We ran SevenNet-l3i5 (machine-learned potential) on Fe7Co (Im-3m) ((001) biaxial strain, ε = -1%) and found that its energy difference ΔE with respect to the unstrained lattice is 1.131 meV per atom and its direction-averaged in-plane stress σ_ip (positive for tension) is -1.513 GPa.